Computed values

DFT-PBEsol gives RuCo₈Ni (P3m1, No. 156) an electronic density of states near the Fermi level (within about 0.2 eV) of 0.968 states/eV per atom, a spin polarization near EF of -45.95 % and a largest single-site spin moment (m_max) of 1.661 Bohr magnetons.

vdW-DF-cx predicts that SrTiNi₂Bi₂ (R3m, No. 160) (remark: doubtful) has an electronic density of states near the Fermi level (within about 0.2 eV) of 0.235 states/eV per atom.

rev-vdW-DF2 gives InAlNBr (R3m, No. 160) an electronic density of states near the Fermi level (within about 0.2 eV) of 0.204 states/eV per atom and a mean Fermi velocity ⟨vF⟩ of 5.342 10⁵ m/s.

BLYP gives NiAs-type NiS (+3.6% shear, axes [11-20] and [1-100]) an electronic density of states near the Fermi level (within about 0.2 eV) of 0.707 states/eV per atom, a mean Fermi velocity ⟨vF⟩ of 3.033 10⁵ m/s, a strain energy of 0.493 meV per atom and a shearing stress (τ) of 0.334 GPa.

MS2 predicts that AuPbO₂ (P6₃/mmc, No. 194) (ε_[0001] = +1.6%, uniaxial) has an electronic density of states near the Fermi level (within about 0.2 eV) of 0.368 states/eV per atom.

SCAN gives TaGe (F-43m, No. 216) an electronic density of states near the Fermi level (within about 0.2 eV) of 0.686 states/eV per atom and a mean Fermi velocity ⟨vF⟩ of 4.391 10⁵ m/s.

DFT-PBEsol gives Sn₂CGe (P-4m2, No. 115) (4 GPa) an electronic density of states near the Fermi level (within about 0.2 eV) of 0.167 states/eV per atom and a mean Fermi velocity ⟨vF⟩ of 3.983 10⁵ m/s.

DFT-PBEsol gives ScV2N2Br (P-6m2) an electronic density of states near the Fermi level (within about 0.2 eV) of 0.688 states/eV per atom, a Hill shear modulus of 69.93 GPa, an E_VRH of 183.7 GPa, an elastic stiffness coefficient c11 of 288.5 GPa, an elastic stiffness coefficient c12 of 60.07 GPa and an elastic stiffness coefficient c13 of 99.46 GPa.

DFT (LDA) predicts that TaNb₅ (P2/m, No. 10) (at the lattice parameters of TaW₅) has an electronic density of states near the Fermi level (within about 0.2 eV) of 1.263 states/eV per atom.

DFT-PBE predicts that GaVCGe (P3m1, No. 156) has an electronic density of states near the Fermi level (within about 0.2 eV) of 0.595 states/eV per atom, a spin polarization near EF of -17.57 % and a largest single-site spin moment (m_max) of 1.423 Bohr magnetons.

DFT (LDA) gives TiC (Fm-3m, No. 225) (at the lattice parameters of HfC) an electronic density of states near the Fermi level (within about 0.2 eV) of 0.180 states/eV per atom and a mean Fermi velocity ⟨vF⟩ of 5.171 10⁵ m/s.

rSCAN gives VNbTa₂Si₂ (Amm2, No. 38) (6 GPa) an electronic density of states near the Fermi level (within about 0.2 eV) of 0.509 states/eV per atom.

DFT-PBE predicts that InSnO₃Br (Pmmm, No. 47) ((001) in-plane biaxial strain of +0.8%) (remark: doubtful) has an electronic density of states near the Fermi level (within about 0.2 eV) of 0.141 states/eV per atom.

DFT (r2SCAN) gives hexagonal PtPb an electronic density of states near the Fermi level (within about 0.2 eV) of 0.462 states/eV per atom and a mean Fermi velocity ⟨vF⟩ of 8.383 10⁵ m/s.

DFT-PBE predicts that YAl2Si2 (P-3m1) has an electronic density of states near the Fermi level (within about 0.2 eV) of 0.326 states/eV per atom.

DFT (r2SCAN) predicts that CaLaTi₂O₆ (Fm-3m, No. 225) has an electronic density of states near the Fermi level (within about 0.2 eV) of 0.256 states/eV per atom.

optB86b-vdW predicts that V6PbGe (P-6m2) has an electronic density of states near the Fermi level (within about 0.2 eV) of 1.261 states/eV per atom.

DFT (LDA) gives Ag₂PbSnS₄ (C2/m, No. 12) (ε_[100] = +1.6%, uniaxial) an electronic density of states near the Fermi level (within about 0.2 eV) of 0.223 states/eV per atom.

DFT-PBE predicts that BaAu₂PbO₄ (C2/m, No. 12) ((001) in-plane biaxial strain of +0.75%) has an electronic density of states near the Fermi level (within about 0.2 eV) of 0.209 states/eV per atom, a strain energy of 0.734 meV per atom and a ⟨σ∥⟩ (tension positive) of 0.698 GPa.

DFT-PBEsol gives LaPt3B (P6/mmm) an electronic density of states near the Fermi level (within about 0.2 eV) of 0.471 states/eV per atom.

DFT (LDA) gives NbO (Pm-3m, No. 221) an electronic density of states near the Fermi level (within about 0.2 eV) of 0.380 states/eV per atom.

DFT-PBE gives Sr₃Hg₃As₂P (P-6, No. 174) (at the lattice parameters of Ca₃Hg₃As₂P) an electronic density of states near the Fermi level (within about 0.2 eV) of 0.367 states/eV per atom.

AM05 predicts that CuTi (Cmcm, No. 63) has an electronic density of states near the Fermi level (within about 0.2 eV) of 1.083 states/eV per atom.

BLYP predicts that γ-MoC (P-6m2, No. 187) has an electronic density of states near the Fermi level (within about 0.2 eV) of 0.234 states/eV per atom and a mean Fermi velocity ⟨vF⟩ of 5.325 10⁵ m/s.